Compound  Symmetry  System  Method  Remark  Result
bare C54-TiSi2(001)  -  HfCl4 adsorbed on a full inhibitor layer of ethanol (bound by EtOH → C2H5O* + H*; 5.1 per nm²), less one molecule per cell,, 1.57 nm² cell  transition-state theory on rev-vdW-DF2//r²SCAN+rVV10  not checked against measurements; the slab has a lower form; with estimated vibrations  E$_{a}$(molecular desorption, 250 °C) in the Arrhenius rate law 0.38 eV; decadic logarithm of the molecular desorption rate constant in s⁻¹ at 150 °C 11.9; decadic logarithm of the molecular desorption rate constant in s⁻¹ at 250 °C 12.8
non-crystalline In–Ga–Zn oxide with [In]:[Ga]:[Zn] = 5:1:6  -  O atom (bonded to 1 In and 3 Zn; 3.00 Å from the defect) at an O vacancy holding one H (charge +1; as H on metal; the missing O was bonded to 1 In and 3 Zn; nearest metals Zn at 1.8 Å, In at 2.1 Å, Zn at 2.4 Å, Zn at 2.4 Å and In at 3.6 Å)  DFT (r2SCAN)  not checked against measurements; a learned potential made the glass; without the cell's charged background, about 0.2 eV higher per unit of positive charge; with the core hole its sign may differ  initial-state ΔBE(O 1s) vs. the O mean in the defect-free film 0.39 eV; O 1s binding energy shift without final-state effects, relative to the same atom in the absence of the defect 0.07 eV
hydroxylated ZrO$_{2}$(-111) in the monoclinic phase, with 4.5 bridging OH/nm²  -  reaction O-H* + MoOF4 → O-MoF4(OH)*, 1.33 nm² of surface per supercell  ωB97M-V//r²SCAN+rVV10  r2SCAN+rVV10 missed its lab check on barriers; includes a rearrangement of the surface; other bonds change too  E$_{a}$ from the adsorbed state 1.83 eV
gas-phase reaction SeH(NHMe) → SeH + NHMe  -  -  PBE0-D3(BJ)  not checked against measurements  reaction enthalpy for bond cleavage at 298 K 214.5 kJ/mol; ΔrS(298 K, 1 bar) 152 J/(mol K)
amorphous In-Ga-O with In:Ga = 3:1  -  Ga atom (bonded to 4 O at 1.84 to 1.87 Å), pristine structure from quench run 3  DFT (r2SCAN)  such values missed their lab check; a learned potential made the glass  C_Q(⁷¹Ga) 11.2 MHz; asymmetry parameter of the nuclear quadrupole interaction 0.78
polar orthorhombic (Pca21) Hf$_{0.5}$Zr$_{0.5}$O$_{2}$ with Ce on 6.25% of the cation sites  -  ε = +2% (biaxial), (001) film, Hf$_{15}$Zr$_{15}$Ce$_{2}$O$_{64}$ SQS supercell, uniform P reversal, spacer and polar layers trading places  HSE06 on r²SCAN+rVV10 geometries  not checked against measurements; the path passes a structure below both polar states; may be too low, as this method's own top may lie elsewhere  ferroelectric switching barrier 6.8 meV per formula unit
gaseous Fe(acac)  -  name: (acetylacetonato)iron  ωB97X-D3(BJ)  a ground state's spin is unsure  Fe Hirshfeld charge 0.19 e; q$_{Hirshfeld}$(acac) -0.19 e; Hirshfeld ρ$_{s}$(Fe) 4.74; Hirshfeld spin population on the acetylacetonato ligand 0.26
(101)-oriented α-cristobalite SiO$_{2}$ with 4.9 single surface silanol groups per square nanometer  -  etch step (*O)3Si(OCH3) + HCl(g) → (*O)3SiCl + CH3OH(g) (HCl replacing OCH3), simulation box with 1.63 nm² in-plane area  r²SCAN+rVV10  -  Si–Cl distance of the newly created bond at the product geometry 2.04 Å
a-InGaZnO$_{4}$  -  Zn atom (bonded to 5 O; 2.40 Å from the defect) at interstitial H (charge -1; as a hydroxyl; nearest metals Zn at 2.4 Å, In at 2.6 Å, In at 2.6 Å, Zn at 2.8 Å and In at 3.2 Å)  DFT (r2SCAN)  such values missed their lab check; a learned potential made the glass; it may ionize in a larger cell; metals trap two of the electrons, and in HSE06 such forms are almost never as stable as charge +1; includes a lasting rearrangement of the glass  C_Q (e²qQ/h) of ⁶⁷Zn -14.4 MHz; asymmetry parameter of the nuclear quadrupole interaction 0.40
amorphous Si$_{3}$N$_{4}$ surface with 4.3 F atoms and 4.3 NH groups per nm²  -  reaction N-H* + SiMe3(NMe2) → N-SiMe3* + HNMe2 (SiMe3(NMe2) = (dimethylamino)trimethylsilane), 1.16 nm² of surface per supercell  r²SCAN+rVV10  its edge-sharing tetrahedra may be unusually reactive; one patch of a glass that a learned potential made; the slab has a lower form  length of the Si-N bond created by the reaction, measured in the product 1.74 Å
single Cu_Si defect 2.7 Å beneath the Si-terminated IrSi(011) surface  -  lattice parameters b < a < c  RPBE on rescaled rev-vdW-DF2 geometries  the same calculation in rev-vdW-DF2 missed its lab check on pure metals  energy to replace one silicon atom with copper using the elemental solids as reservoirs 2.65 eV; segregation energy E$_{seg}$ with respect to the same type of site at a depth of 4.5 Å (negative if this site is favoured) 0.09 eV
wurtzite-structure AlN with 33.3% of its cation sites occupied by Y  -  (0001) film, ε$_{xx}$ = ε$_{yy}$ = +2%, single SQS cell (Al$_{32}$Y$_{16}$N$_{48}$)  HSE06 on r²SCAN+rVV10 geometries  this method missed its lab check  calculated energy band gap (counting any defect levels) 3.77 eV
Cl transfer from adsorbed SiCl$_{2}$I to the Mo/Si-terminated tetragonal MoSi$_{2}$(110) surface to give SiClI* and Cl*  -  -  harmonic transition-state theory on RPBE//rev-vdW-DF2  -  log10 of the forward rate coefficient in s⁻¹ at 200 °C 11.8; log10 of the forward rate coefficient in s⁻¹ at 300 °C 11.9; log10 of the forward rate coefficient in s⁻¹ at 400 °C 12.0; log10(k$_{rev}$/s⁻¹) at 300 °C, per site at unit coverages 11.2
H-passivated Si(001)-2×1  -  reaction SiH3CH3(g) + H* → SiH2CH3* + H2(g) (exchange with a surface group; the two bonds swap partners) at a surface Ge atom next to Ge, simulation box cross-sectional area: 2.36 nm2  RPBE//r²SCAN+rVV10  not checked against measurements  E$_{a}$ (from the adsorbed state) 1.93 eV; TS energy relative to isolated reactants 2.13 eV; backward activation energy from the adsorbed product complex 2.19 eV; effective barrier with desorption included (largest climb from any state to a later one along the reaction path) 2.13 eV
isolated neutral V–Rb diatomic system  -  lowest electronic state found, classical scattering, repulsive part of the potential, vs. center-of-mass energy  scalar-relativistic ωB97M-V  not checked against measurements  MTCS at 100 eV 4.11 Å²; MTCS at 300 eV 2.49 Å²; MTCS at 1000 eV 1.29 Å²; MTCS at 3000 eV 0.627 Å²
non-crystalline In–Ga–Zn oxide with [In]:[Ga]:[Zn] = 3:1:1  -  In atom (bonded to 6 O at 2.11 to 2.37 Å), pristine structure from quench run 3  DFT (r2SCAN)  such values missed their lab check, which had only other elements; a learned potential made the glass  ¹¹⁵In nuclear quadrupole coupling constant (C_Q) 211 MHz; asymmetry parameter of the nuclear quadrupole interaction 0.80
gaseous Mg(OAc)  -  name: (acetato)magnesium  ωB97X-D3(BJ)  -  Mg Hirshfeld charge 0.38 e; Hirshfeld charge on the acetato ligand -0.38 e; Hirshfeld ρ$_{s}$(Mg) 0.93; Hirshfeld spin population on the acetato ligand 0.07
CH$_{3}$C(CH$_{3}$)NCHCH* on Si-terminated NiSi$_{2}$(111)  -  -  rev-vdW-DF2  -  nearest surface Si distance from adsorbate C 1.87 Å; nearest surface Si distance from adsorbate N 1.88 Å; nearest surface Ni distance from adsorbate N 2.08 Å; longest carbon-carbon bond length in the adsorbate 1.53 Å; longest carbon-nitrogen bond length in the adsorbate 1.55 Å
4H-SiC  -  B substituting for Si (B$_{\mathrm{Si}}$), 4H polytype, charge -1, C3v symmetry, local vibrational mode: the 3rd highest of 3, mostly of atoms other than the defect's B, in a phonon gap  PBEsol at r²SCAN's lattice  its lab check passed, but had no case like this  wave number within the harmonic approximation 681 1/cm
the gas-phase dissociation HfCl4(NMe3)⁺ (in loosely held pieces) → HfCl4⁺ + NMe3  -  -  ωB97M-V//ωB97X-D3(BJ)  not checked against measurements  fragmentation energy at 0 K 3.99 eV
the aqueous cleavage of the Mo-O bond of MoO2(OH)-OMoO2OH (a cluster model of MoO3) by HF with H3O⁺  -  3 further explicit waters, etchant at 1 mol/L, its parts already together, a path on which the metal first binds the new group  PBE0-D3(BJ)/SMD//B3LYP-D4  this method missed its lab check; rough, as its top isn't a saddle; B3LYP-D4 and ωB97M-V disagree, so the saddle may be misplaced; the metal has fewer neighbors than in many solids, so may react far more easily than its film; the metal may hold too few waters; ωB97M-V's barriers on metals are below measured ones; forms with a further bridge, which can be much lower, were left out  largest free energy barrier at 25 °C measured from the reactants or any preceding minimum 34.3 kJ/mol; log10 k (Eyring, per bond, k in s⁻¹, 25 °C, 1 M preassociated etchant) 6.8
amorphous Ga-Zn-O with Ga:Zn = 5:1  -  Ga atom (bonded to 4 O; 3.01 Å from the defect) at interstitial H (charge -1; as a hydroxyl; nearest metals Ga at 2.3 Å, Ga at 2.4 Å, Ga at 2.4 Å, Ga at 2.9 Å and Ga at 3.0 Å)  DFT (r2SCAN)  such values missed their lab check; a learned potential made the glass; metals trap two of the electrons, and in HSE06 such forms are almost never as stable as charge +1  C_Q(⁷¹Ga) 34.9 MHz; asymmetry parameter of the nuclear quadrupole interaction 0.26
hydroxylated anatase TiO2(001), with 4.7 terminal OH per nm²  -  surface Ti atom (bonded to 4 O, and to N of the adsorbate; 1.5 Å below the adsorbate-free surface's top heavy atom) beside the adsorbed product of the step OH* + aniline → NHPh* + H2O, coverage 0.78 per nm²  PBEsol ΔSCF on r²SCAN+rVV10 geometries  the real surface's full reconstruction is left out; its calibration, in a metal, may not carry over; the product may have lower forms; less sure for a transition metal in a compound  Ti 2p3/2 binding energy (referenced to the vacuum level of the adsorbate-free surface, calibrated to one measured line) 462.06 eV
diamond-cubic Ge  Fd-3m  B on Ge's site next to P on Ge's site, at the measured lattice, charge 0, atom: Ge with 1 P at 2.45 Å and 3 Ge at 2.46 to 2.49 Å, 2.4 Å from the defect  r²SCAN ΔSCF  such values missed their lab check; one k-point can split like atoms by about 0.3 eV  Ge 2p binding energy shift with respect to the pristine bulk 0.36 eV; initial-state Ge 2p binding-energy shift with respect to the pristine crystal 0.34 eV; final-state term of the Ge 2p CLS (referenced to the defect-free bulk) 0.02 eV